Calculated properties

Within DFT (PBE), Nb₂SC MAX phase [No. 194] is found to have a density of states within about 0.4 eV of the Fermi level of 0.434 states/eV per atom.

Neutral antisite Se on the Pt sublattice (SePt) in ZrPtSe₃Te [No. 156] (24-atom cell) was studied in DFT (PBEsol) (remark: doubtful: the average over energy may be far from the value at the Fermi level itself, and can even change the other way), where its density of states within about 0.4 eV of the Fermi level equals 0.258 states/eV per atom.

Within DFT-LDA, Heusler TiFe₂Sn [No. 225] is found to have a density of states within about 0.4 eV of the Fermi level of 0.555 states/eV per atom.

Neutral antisite Sn on the Ge sublattice (SnGe) in Sn₄C₃Ge [No. 160] (32-atom cell) was studied in r2SCAN meta-GGA, where its density of states within about 0.4 eV of the Fermi level equals 0.173 states/eV per atom.

Within optB88-vdW, the neutral Pb vacancy (VPb) (next to 10 Pb and 2 Sb) in Pb₅Sb [No. 155] (24-atom cell) is found to have a density of states within about 0.4 eV of the Fermi level of 0.542 states/eV per atom.

rock-salt TaC [Fm-3m] was studied in DFT (PBE) (remark: doubtful), where its density of states within about 0.4 eV of the Fermi level equals 0.299 states/eV per atom.

Within DFT (PBE), a neutral B vacancy (site 1 of 2) in CrFeB4 [P-6m2] (24-atom cell) is found to have a density of states within about 0.4 eV of the Fermi level of 0.508 states/eV per atom, a spin polarisation near the Fermi level of -2.38 % and a largest spin moment on one atom of 0.820 μB.

Within DFT (PBEsol), ZrTa₂Au [No. 40] is found to have a density of states within about 0.4 eV of the Fermi level of 0.792 states/eV per atom and an energy of mixing from Zr3Au and Ta3Au in the Pm-3n structure of 5.867 meV/atom.